{"formula": "Mo3W/a-ZrO2 gate stack", "xc": "r2SCAN", "remark": "a learned potential made the glass", "vacuum WF of the gate electrode with the dielectric removed [eV]": 4.094, "unrelaxed interfacial separation energy per unit area [J m-2]": 3.002}
{"formula": "crystalline HfC on amorphous ZrO2 with 2 O/nm² between them", "xc": "r2SCAN", "remark": "a learned potential made the glass", "vacuum WF of the gate electrode with the dielectric removed [eV]": 5.421, "unrelaxed interfacial separation energy per unit area [J m-2]": 3.584}